DFT results

At the r2SCAN meta-GGA level, the (110) surface of Cu₂MgGeTe₄ [I4̄] shows a surface energy of 0.4 J/m².

At the r2SCAN meta-GGA level, Pb₃Sn [P4̄m2] shows a formation energy of 0.2 eV per atom.

At the a fit to the RPA's screening (on r²SCAN's bands) level, Mg₂CdTe₃ [Cc] shows an inverse range of the screening of 1.10 Å⁻¹.

According to a fit to the RPA's screening (on r²SCAN's bands), ordered Cd₀.₇₅Zn₀.₂₅Se [P4̄3m] has an inverse range of the screening of 1.18 Å⁻¹.

According to r2SCAN meta-GGA, Fe₃Zn₅ [Cmmm] has a density of 8.01 g/cm³, an energy above competing phases of 18 meV/atom, a cohesive energy of 2.68 eV/atom and a states at Fermi level of 0.33 per eV per atom.

According to r2SCAN meta-GGA, TiSnO₄ [Cmmm] (gap: HSE06, wavelength: 589, thickness: 500) has a computed Kane energy of the transition across the least direct gap of 0.00 eV.

At the r2SCAN meta-GGA level, the (101̄4) surface of Ba₂AsCl [R3̄m] shows a surface energy of 0.3 J/m².

According to r2SCAN meta-GGA, the (010) surface of La3As2Cl [Immm] has a work function of 2.4 eV.